DFT results

In2O3 with an amorphous structure, O atom (bonded to 4 In; 2.44 Å from the defect) at interstitial H (charge -1; as H on metal; nearest metals In at 2.1 Å, In at 2.2 Å, In at 2.4 Å, In at 2.5 Å and In at 3.2 Å)
functional: HSE06 on r2SCAN geometries
remark: such values missed their lab check; a learned potential made the glass; usually not the lowest form at this charge; includes a lasting rearrangement of the glass
electric quadrupole coupling constant C_Q of the O-17 nucleus: 1.94 MHz

amorphous InGaO_x (In/Ga = 2/1), O atom (bonded to 4 In; 2.93 Å from the defect) at interstitial H (charge -1; as H on metal; nearest metals In at 1.8 Å, In at 1.9 Å, In at 2.9 Å, In at 3.0 Å and Ga at 3.7 Å)
functional: HSE06 on r2SCAN geometries
remark: such values missed their lab check; a learned potential made the glass; usually not the lowest form at this charge; the sign means little, as η is near 1
electric quadrupole coupling constant C_Q of the O-17 nucleus: 1.81 MHz

amorphous InGaO_x (In/Ga = 1/2), O atom (bonded to 2 In and 2 Ga; to 2 In and 1 Ga without the defect; 3.58 Å from the defect) at interstitial H (charge -1; as a hydroxyl; nearest metals Ga at 2.4 Å, Ga at 2.5 Å, Ga at 2.7 Å, Ga at 2.8 Å and In at 3.2 Å)
functional: r2SCAN
remark: such values missed their lab check; a learned potential made the glass; it may ionize in a larger cell; metals trap two of the electrons, and in HSE06 such forms are almost never as stable as charge +1
electric quadrupole coupling constant C_Q of the O-17 nucleus: -3.37 MHz
ηQ: 0.45

amorphous In-Ga-Zn oxide (In:Ga:Zn = 1:3:6), O atom (bonded to 1 In, 1 Ga and 1 Zn; 3.24 Å from the defect) at interstitial H (charge -1; as a hydroxyl; nearest metals Zn at 2.6 Å, Zn at 2.7 Å, Zn at 2.9 Å, Ga at 3.0 Å and In at 3.2 Å)
functional: HSE06 on r2SCAN geometries
remark: such values missed their lab check; a learned potential made the glass; it may ionize in a larger cell; metals trap two of the electrons, and in HSE06 such forms are almost never as stable as charge +1
electric quadrupole coupling constant C_Q of the O-17 nucleus: 5.41 MHz